Calculated properties

With LAK on r²SCAN geometries, we obtain for an H atom (neighbours In at 1.84 Å (which has 4 O), In at 1.87 Å (4 O); nearest O at 2.40 and 2.58 Å) at interstitial H (charge -1; as H on metal; nearest metals In at 1.8 Å, In at 1.9 Å, Zn at 2.8 Å, Zn at 3.0 Å and Zn at 3.3 Å) in amorphous InGaZnO4 of low density (5.24 g/cm³) (remark: such values missed their lab check, which had only other elements; a learned potential made the glass; usually not the lowest form at this charge; includes a lasting rearrangement of the glass) a nuclear quadrupole coupling constant C_Q of ²H of 0.059 MHz and a quadrupolar asymmetry parameter η_Q of 0.44.